{"formula": "rock-salt europium(II) telluride", "sg": "Fm-3m", "xc": "BEEF-vdW", "TO phonon at Γ [cm⁻¹]": 97.9, "expt.": "zone-centre TO phonon = 111.7 cm⁻¹ (2 K, IR measurements)"}
{"formula": "oldhamite (calcium sulphide)", "xc": "DFT (PBEsol)", "static permittivity": 11.7, "expt.": "static permittivity = 9.3"}
{"formula": "rutile stannic oxide", "sg": "P42/mnm", "xc": "PBEsol, Reuss's bound at 300 K, on the crystal relaxed again in that", "bulk modulus [GPa]": 180, "expt.": "bulk modulus = 205 GPa"}
{"formula": "BaFeSi4O10", "sg": "P4/ncc", "xc": "AM05", "calculated least direct gap [eV]": 0.92}